According to HSE06, the (010) surface of Cu6Zn5Al [Cmmm] (12.6 Å film) has an electronic DOS in a window of about ±0.2 eV centered on the Fermi energy of 0.246 states/eV per atom. At the HSE12s level, CuMgP [P6_3mc] shows a calculated smallest direct gap of 1.263 eV. At the r2SCAN level, a neutral Cd vacancy (next to 4 Se) in MgCd3S2Se2 [R3m] (32-atom cell, from the pure elements) (remark: doubtful) shows an E_f of 3.8 eV. At the SG4 level, a neutral vacancy on the Ga sublattice (site 1 of 2) in GaIn3P4 [R3m] (48-atom cell, from the pure elements) (remark: doubtful: it includes the strain energy of another functional's geometry) shows an E_f of 4.2 eV.